First-principles data

With r2SCAN+rVV10, we obtain for BaMgPtO3 [C2/m] a formation energy of -2.0 eV per atom.
With GGA-PBEsol, we obtain for CoPdP [P4/nmm] a formation energy of -0.7 eV per atom.